amorphous InGaZnO4 (cooled at 270 K/ps), O atom (bonded to 3 In; 3.49 Å from the defect) at interstitial H (charge -1; as a hydroxyl; nearest metals Ga at 2.3 Å, Ga at 2.8 Å, In at 3.3 Å, In at 3.3 Å and In at 3.6 Å) / r2SCAN (remark: not checked against measurements; a learned potential made the glass; metals trap two of the electrons, and in HSE06 such forms are almost never as stable as charge +1; without the cell's charged background, about 0.2 eV higher per unit of positive charge; with the core hole its sign may differ) / initial-state O 1s core-level binding energy shift relative to the O average in the defect-free film: -0.72 eV / O 1s BE shift (initial state only, same atom, defective minus pristine): -0.14 eV
substrate-free HfO2 film with a thickness of 6 cation layers, cut parallel to the (001) plane of the polar Pca21 crystal, unpassivated film, in-plane lattice biaxially strained by +3%, c is the polar axis, surface names follow its pre-relaxation polarization / r²SCAN on r²SCAN+rVV10 geometries (remark: not checked against measurements; the film left that phase as it relaxed, and what it became depends on the search) / slab excess energy over the equally strained bulk, divided by the combined area of both faces: 1.496 J/m^2 / energy relative to the unstrained bulk monoclinic (P21/c) phase: 564.6 meV per cation / vacuum level (VL) offset of the +P face with respect to the −P face: 0.00 eV
restructured model of amorphous Si3N4 containing NH2 and NH, recoil ejection of Si from the surface, Si atom 3.29 Å below the topmost atom, with 4 Si-N bonds to the surface, 19.35 eV recoil along the outward surface normal, 1.16 nm² cell, 0 K, single trajectory / r²SCAN molecular dynamics (remark: a learned potential made the glass) / site-projected magnetic moment of the Si (atomic spheres) at 46.57 fs: 0.33 μB / site-projected magnetic moment of the Si (atomic spheres) at 58.57 fs: 0.45 μB / site-projected magnetic moment of the Si (atomic spheres) at 73.53 fs: 0.54 μB / site-projected magnetic moment of the Si (atomic spheres) at 89.9 fs: 0.55 μB
reaction Mo(C6H6)(CO)3(g) + 3 N2O(g) → Mo(s) + C6H6(g) + 3 CO2(g) + 3 N2(g) / rev-vdW-DF2 (remark: this method missed its lab check, putting depositions too far uphill) / ΔE_elec of reaction: -8.08 eV / reaction free energy ΔG(T = 200 °C, pi = 1 bar for each gas): -10.09 eV / reaction free energy ΔG(T = 300 °C, pi = 1 bar for each gas): -10.48 eV / reaction free energy ΔG(T = 400 °C, pi = 1 bar for each gas): -10.87 eV
bare MgO(100), surface Mg atom (bonded to 5 O, and to N of the adsorbate; 0.1 Å above the adsorbate-free surface's top heavy atom) beside intact adsorbed HNMe2, coverage 0.71 per nm² / r²SCAN ΔSCF on r²SCAN+rVV10 geometries / magnesium 2p3/2 core-electron binding energy shift (ΔCEBE) from the same level in the substrate: 0.37 eV / initial-state Mg 2p3/2 chemical shift referenced to the substrate signal: 0.19 eV / final-state contribution to the Mg 2p3/2 core-level shift relative to the substrate peak: 0.18 eV
intermetallic CaAu in Cmcm, no. 63, r2SCAN-relaxed structure, a < c < b / PBEsol + Boltzmann transport with a constant mean free path (remark: the same calculation in r2SCAN missed its lab check) / Hall carrier density at 295 K from the absolute value of the average Hall coefficient: 11.3 ×10²² cm⁻³ / Hall-effect mobility at 295 K per nm of carrier mean free path: 0.395 cm²/(V s)
H–Si(100)(2×1) with one Si–H bond per dimer atom, band of the umbrella of CH3 bonded to C (3 modes per cell) at the reacting site after the step Si-H* + Hf(NEtMe)4 → Si-Hf(NEtMe)3* + HNEtMe, cell area 1.2 nm² / rev-vdW-DF2 (remark: the product may have lower forms) / intensity-weighted average harmonic wavenumber: 1347 1/cm
B1 zirconium(III) nitride, defect pair of a N monovacancy and substitutional As on the N site (V_N–As_N), lowest-energy structure on the migration pathway / RPBE (remark: a rival form or path lies close; not checked against measurements) / lowest principal elastic dipole moment (positive sign: defect expands the lattice): 20.8 eV / middle principal value of the elastic dipole tensor Pij (positive = expands the crystal): 25.2 eV / elastic dipole tensor, max. principal value (> 0 for expansion): 25.2 eV
pseudomorphic Os/Ni(110) / PBEsol (remark: the same calculation in r2SCAN+rVV10 missed its lab check on wetting) / formation energy per atom of monolayer 2 relative to the unstrained bulk metal: 0.74 eV
the gas-phase dissociative ionization e⁻ + RuH2(CO)3 → RuH(CO)3⁺ + H + 2 e⁻ / PBE0-D3(BJ)//ωB97X-D3(BJ) (remark: not checked against measurements) / minimum energy thermochemically required for the reaction at 0 K: 10.15 eV
a-In-Ga-O (cation ratio In:Ga = 1:1), O atom (neighbours Ga at 1.89 Å (which has 5 O), Ga at 1.92 Å (4 O), In at 2.26 Å (6 O), In at 2.26 Å (5 O)), melt-quench model no. 4, without defects / HSE06 ΔSCF on r²SCAN geometries (remark: not checked against measurements; a learned potential made the glass) / ΔBE(O 1s) relative to the O mean in the defect-free film: 0.83 eV
perovskite SrTiO3, (110) film clamped to the lattice of CaRuO3, space group Imm2, pseudocubic axes a ≤ b / r²SCAN+rVV10 (remark: this method missed its lab check; functionals disagree on whether it's polar; the cell is polar, so this may be a frozen ferroelectric's response; r2SCAN+rVV10 missed a lab check of how strain shifts anatase's soft mode; omits the quantum motion that keeps real SrTiO3 non-polar) / soft-mode frequency along the a axis: 47 1/cm / soft TO mode frequency for E ∥ b: 47 1/cm / soft-mode frequency (E ∥ c): 151 1/cm / Δε_soft/ε_ion along a: 0.73 / soft-mode share of the b-axis lattice permittivity: 0.73 / c-axis soft-mode contribution normalized to the c-axis ionic dielectric constant: 0.82
amorphous Al2O3 with 7.2 OH per nm², reaction O-H* + Ru(C6H6)(chd) → O-Ru(C6H6)(chd·H)* (Ru(C6H6)(chd) = (benzene)(1,3-cyclohexadiene)ruthenium), 1.11 nm² cell, gas at 10 Pa / transition-state theory on rev-vdW-DF2//r²SCAN+rVV10 (remark: this method missed its lab check on sticking probabilities; a lower path may exist; includes a surface proton's move; one patch of a glass that a learned potential made; other bonds change too; the slab has a lower form) / Arrhenius activation energy of the reaction from the adsorbed state at 250 °C: 0.90 eV / log10 k_fwd (k_fwd in s⁻¹, adsorbed reactant) at 250 °C: 2.5 / log10(forward TOF / s⁻¹) at 250 °C, without the back reaction: -4.2
perovskite KTaO3, (001) film at +3% biaxial strain, space group Amm2 / PBEsol (remark: not checked against measurements) / lowest non-acoustic phonon frequency at the gamma point (20-atom cell, LO-TO splitting omitted): 86 1/cm / highest optic-mode wavenumber at the Brillouin-zone centre (cell of 20 atoms, LO–TO splitting omitted): 893 1/cm
BO on the mixed aluminum/nickel-terminated NiAl (110) surface / rev-vdW-DF2 / sum of net atomic Bader charges over the adsorbate: -0.82 e / adsorption-induced work function change at a coverage of one adsorbate per 0.94 nm²: 0.18 eV / top harmonic vibrational frequency of the adsorbed species: 1393 1/cm
polycrystalline bcc W interconnect line with a 2 nm nonconducting liner, trench AR 2, 295 K, non-specular walls, grains one line-width long / r²SCAN + a Boltzmann-Landauer line model (remark: not checked against measurements; some of the line model's inputs missed their lab checks) / linear resistance (R per unit length) of the line in a 10 nm wide trench: 3690 Ω/μm / linear resistance (R per unit length) of the line in a 15 nm wide trench: 787 Ω/μm / linear resistance (R per unit length) of the line in a 20 nm wide trench: 300 Ω/μm / linear resistance (R per unit length) of the line in a 50 nm wide trench: 21.1 Ω/μm